r2SCAN meta-GGA gives the $\mathrm{In_{W}}$ defect (site 2 of 2) in WN (P6$_{3}$/mmc, hexagonal) (1 in 16) (remark: doubtful: it includes the strain energy of another functional's geometry) a ΔE$_{sub}$ of 1.99 eV.
MACE-MPA-0 (machine-learned potential) gives Fe2P-type Pd$_{2}$Ge an average volume per atom of 15.5 A^3/atom.
PBE0@PBE gives the PbFCl-type SrFBr (100) surface (10.4 Å film) a calculated bandgap of 6.00 eV.
PET-OMat-S (machine-learned potential) gives a neutral Ge-on-Pd antisite (site 1 of 2) in PdNiGe (Pmn21) (24-atom cell, from the pure elements) a formation energy of 1.75 eV.